methyl-terminated amorphous SiO₂ with residual OH (2.8 Si-CH₃ and 1.4 OH per nm²), a model of SiOCH, methylsilane adsorbed, in-plane cell area 1.45 nm², pressure of the gas 10 Pa by transition-state theory on r2SCAN+rVV10 (remark: not checked against measurements; one patch of a glass that a learned potential made; the slab may have a lower form) => lg θ_eq for molecular adsorption at 250 °C, with no reactions considered -7.6
amorphous HfO₂ film surface with an areal OH density of 6.7/nm², PCl3 adsorbed, in-plane cell area 1.19 nm², pressure of the gas 10 Pa by transition-state theory on rev-vdW-DF2//r2SCAN+rVV10 (remark: not checked against measurements; one patch of a glass that a learned potential made) => lg θ_eq for molecular adsorption at 250 °C, with no reactions considered -6.5